HSE06 run on β-Ga2O3 [C2/m], Ca on Ga's site next to interstitial H, charge +1, spin 1/2, on the Ga site with 6 O at a mean 2.00 Å, about C1 symmetry, nucleus: H with 1 O at 1.00 Å, part of the defect, 4.24 Å from the atom with the most spin finished: ¹H principal hyperfine coupling constant (smallest in magnitude) = -0.84 MHz, ¹H principal hyperfine coupling constant (intermediate in magnitude) = -0.92 MHz, strongest principal component of the ¹H hyperfine interaction = 1.76 MHz